Calculated properties

ordered ZnTe₀.₅Se₀.₅ (P-4m2, #115) by r²SCAN => r2SCAN+rVV10 band gap at 300 K 1.33 eV [expt.: ZnTe0.5Se0.5 (alloy, F-43m): band gap = 2.3 eV]
Ag₂GaAlSe₄ (I-4, #82) by r²SCAN => r2SCAN+rVV10 band gap at 300 K 1.20 eV
BaP₄Te₂ (Pnma, #62) by r²SCAN => r2SCAN+rVV10 band gap at 300 K 1.19 eV